We ran rVV10 on a neutral sulfur vacancy defect (VS) (next to 1 Pt and 2 Sn) in SnPt3S3Se5 (space group Pm) (24-atom supercell) and found that its density of states N(E) averaged over approximately EF ± 0.4 eV is 0.206 states/eV per atom.

When a Co2Ni3(110) slab (space group I4/mmm) (slab thickness = 6.9 Å) is calculated with HSE06 (remark: doubtful: the cells may be in different spin or electronic states, so their differences needn't come from the stated change), the magnetic moment is 1.28 Bohr magnetons per atom.

We ran HISS on Sn substituting for Mg (next to 3 Mg, 3 Pd and 1 Zn) in Mg6Pd2Zn (space group P-3m1) (1 in 24) and found that its density of states N(E) averaged over approximately EF ± 0.4 eV is 0.249 states/eV per atom.

When the (101) surface of TiNb2Si2 (space group P4/mbm) (9.2 Å film) is calculated with r2SCAN, the surface energy γ is 2.76 J/m².

We ran r2SCAN on scandium(III) selenide (Sc2Se3) (space group Pnma) and found that its calculated bandgap is 0.51 eV. As measured, Sc2Se3 (Fddd) has a band gap of 2.13 eV.

We ran HSE06 on a (0001)-cut slab of iron (Fe) (roughly 8 Å in thickness, outermost Fe sites occupied by Ag) and found that its density of states N(E) averaged over approximately EF ± 0.2 eV is 0.378 states/eV per atom, its spin polarization near the Fermi level is -53.19 % and its largest atomic spin magnetic moment is 2.908 μB.

We ran SevenNet-l3i5 (machine-learned potential) on a Ru6Al5P(001) slab (space group Immm) (slab thickness = 6.3 Å) and found that its surface energy γ is 2.37 J/m².

We ran r2SCAN-L on a neutral tin vacancy defect (VSn) in Sr3PtIn3Sn2 (space group P31m) (27-atom supercell) and found that its density of states N(E) averaged over approximately EF ± 0.4 eV is 0.434 states/eV per atom.